## AgHg3Li12 in No. 221
PW91 results
density of states within about 0.4 eV of the Fermi energy: 0.413 states/eV per atom